1. In2VO5 in Pna21, orthorhombic: r2SCAN+U vanadium electric field gradient (V_zz) 5.46 ×10²¹ V/m², vanadium electric field gradient (EFG) asymmetry parameter 0.44, V quadrupolar coupling constant C_Q (absolute value) 6.87 MHz, V NQR frequency ν_NQR (highest line) 1.44 MHz
2. Hf3Rh4Si4 in Immm, orthorhombic: r²SCAN rhodium electric field gradient (V_zz) -5.06 ×10²¹ V/m², rhodium electric field gradient (EFG) asymmetry parameter 0.48
3. C12H10Cu2N4O8 in P21/c, monoclinic: r2SCAN+rVV10 effective valence band density of states (300 K) 1.1e+21 cm⁻³, spacing between the uppermost valence band and the next one of like spin 0.00 eV
4. C12H9ClN2O4 in P-1: r2SCAN+rVV10 nearest-neighbour H–N distance 1.02 Å, nearest-neighbour C–H distance 1.08 Å, nearest-neighbour C–N distance 1.32 Å, C–C nearest-neighbor distance 1.36 Å, nearest-neighbour O–Cl distance 1.44 Å
5. La2PtS in R-3m, rhombohedral: r2SCAN+rVV10 Fermi-level DOS including spin-orbit effects 0.42 per eV per atom, atomisation energy per atom including spin-orbit effects 5.97 eV atom⁻¹
6. YAgSeS in R-3m, rhombohedral: r²SCAN compression modulus 67 GPa
7. La5Y4Mg in P4/mmm, tetragonal: r²SCAN formation energy 0.0 eV atom⁻¹
8. C14H12BrClN2O4 in P21: r2SCAN+SOC VB spin splitting 21 meV, valence-band spin-splitting constant 0.20 eV Å, conduction-band spin splitting Δ_c 0.00 meV
9. Au6GaSb2 in C2/m, monoclinic: r²SCAN 5s-projected electron count per Sb site in the occupied bands 1.8, E_F-referenced center of mass of the occupied Sb 5s partial DOS -9.25 eV, 5p-projected electron count per Sb site in the occupied bands 3.3, E_F-referenced center of mass of the occupied Sb 5p partial DOS -3.53 eV
10. Sc3Co2Ga7 in P2/m, monoclinic: r²SCAN average Bader charge of Sc 1.55 e, average Bader charge of Co -0.83 e, average Bader charge of Ga -0.43 e
11. cubic perovskite RbHgF3 in Pm-3m, cubic: HSE theoretical band gap E_g 2.3 eV
12. Ag2HgF5 in C2/c, monoclinic: r²SCAN absolute local spin moment on Ag including SOC 0.29 μB
13. HfZrFeSi2 in C2/m, monoclinic: r²SCAN maximum sphere-projected spin moment 1.76 μB
14. CaNi4B in P6/mmm, hexagonal: r²SCAN boron electric field gradient (V_zz) -0.56 ×10²¹ V/m², boron electric field gradient (EFG) asymmetry parameter 0.00, B quadrupolar coupling constant C_Q (absolute value) 0.554 MHz, B NQR frequency ν_NQR (highest line) 0.277 MHz
15. Ba2MgNiIn6 in R-3m, rhombohedral: r²SCAN average Bader charge of Ba 1.21 e, average Bader charge of Mg 1.38 e, average Bader charge of Ni -0.54 e, average Bader charge of In -0.54 e
16. Ho2Ti3Si4 in P41212: r²SCAN ⟨ε_2^inter⟩ (800–2500 nm) 31